Calculated properties

Si2N2O, N knock-on, sinoite structure, c < b < a, PKA bonded to 3 Si, 200-atom supercell, 0 K, recoil along [0.71 -0.33 1], 32° from the direction to a bonded neighbor, impact parameter 0.9 Å with the Si atom 1.4 Å ahead, single trajectory, PKA energy 29.7 eV / r²SCAN molecular dynamics / number of vacant N sites left: 1 / number of vacant O sites left: 0.00 / number of vacant Si sites left: 0.00 / number of atoms left out of place (interstitial, shifted or on another element's site): 2 / number of atoms that took a like atom's site: 0.00 / final distance of the struck atom from its site: 5.6 Å